zinc-blende boron arsenide, interstitial Ag (Ag_i) diffusion, +1 charge state
functional: RPA+ on r2SCAN's orbitals
remark: this method missed its lab check
migration barrier (in all three dimensions): 1.13 eV

Sn3O4 (P21/c), N on O's site, site 4e at 0.1 0.2 0.72, in the growth that favours it most
functional: r2SCAN+rVV10 with HSE06 band edges
remark: further charges may be stable
formation energy with Fermi level at valence band top (charge 0): 2.42 eV
formation energy with Fermi level at valence band top (charge -1): 3.31 eV

CaGa2As2 (P63/mmc), C on As's site, in the growth that favours it most
functional: r2SCAN with HSE06 band edges
formation energy with Fermi level at valence band top (charge 0): 1.39 eV
formation energy with Fermi level at valence band top (charge -1): 1.39 eV

Ba3Bi2(PO4)4 (C2/c), (20-1) surface, ending in BiO over 3 O
functional: r2SCAN
filled surface states above valence top: 0.31 eV
empty surface states below conduction bottom: 1.06 eV
tensile surface stress averaged over directions: 1.1 N/m

triclinic Bi4(P2Se6)3 (No. 2), substitutional Br impurity at the Se site, Wyckoff 2i, x = 0.17, y = 0.78, z = 0.3, growth conditions giving the defect its lowest formation energy
functional: r2SCAN+rVV10 with HSE06 band edges
formation energy with Fermi level in mid gap: 0.80 eV

monoclinic Ag2TeS3 (No. 9), substitutional F impurity at the S site, crystallographic site 4a located at 0.26, 0.46, 0.68
functional: r2SCAN with HSE06 band edges
transition level above valence band (+1/-1): 1.25 eV
transition level below conduction band (+1/-1): 1.02 eV

Rb2Pd3Se4 (Fddd), interstitial Pd, in the growth that favours it most
functional: r2SCAN+rVV10 with HSE06 band edges
remark: further charges may be stable
formation energy with Fermi level in mid gap: 0.79 eV

monoclinic AuGaS2 (No. 9), Ga-on-S antisite defect, crystallographic site 4a located at 0.17, 0.38, 0.18
functional: r2SCAN with HSE06 band edges
remark: further charges may be stable
transition level above valence band (-2/-3): 1.97 eV
transition level below conduction band (-2/-3): 0.17 eV

Nb3In0.75Bi0.25 (No. 223), statistically disordered mixed crystal
functional: r2SCAN
mixing energy: 3.9 meV/atom
interaction parameter: 0.083 eV per shared site
density: 9.17 g/cm³
volume above Vegard's law: 0.4 %

monoclinic LiSr2ReN4(001) surface (No. 11), Sr-terminated, with N beneath, from the bulk band edges
functional: HSE06
electron affinity: 0.73 eV

monoclinic strontium gallate (No. 14), vacant Ga site, 4e (0.35, 0.14, 0.57)
functional: r2SCAN with HSE06 band edges
remark: further charges may be stable
unpaired electrons (charge +2): 1
unpaired electrons (charge +1): 0.00
unpaired electrons (charge 0): 1
unpaired electrons (charge -1): 0.00
unpaired electrons (charge -3): 0.00

LaPd4In2 (I4/mmm), (001) surface, ending in half a plane of In over LaPd4
functional: r2SCAN
work function: 4.11 eV

monoclinic AgCdAlTe3(010) surface (No. 8), AgCdAlTe3-terminated, with AgCdAlTe3 beneath, from the bulk band edges
functional: r2SCAN+rVV10
ionization potential: 5.02 eV

RbPt2S3 (R-3m), interstitial H
functional: DD-RSH-CAM
transition level above valence band (+1/0): 0.80 eV
transition level below conduction band (+1/0): 1.79 eV
transition level above valence band (0/-1): 1.95 eV
transition level below conduction band (0/-1): 0.64 eV

trigonal potassium tellurite (No. 147), H interstitial
functional: r2SCAN with HSE06 band edges
zero phonon line (hole capture at charge 0): 2.40 eV
relaxation energy (hole capture at charge 0): 1.49 eV
mean phonon energy (hole capture at charge 0): 54 meV
classical barrier to nonradiative capture (hole capture at charge 0): 0.14 eV
emission peak if radiative (hole capture at charge 0): 0.91 eV
emission width at 300 K (hole capture at charge 0): 0.76 eV

rhombohedral Sr2YSbO6(01-12) surface (No. 148), O-terminated, with 2 Sr beneath, from the bulk band edges
functional: HSE06
electron affinity: -0.36 eV